monoclinic AuAgBa₂Sb₂ [#7] | DFT-r2SCAN | energy of mixing from BaAgSb and BaAuSb in the I41md structure: 2.094 meV/atom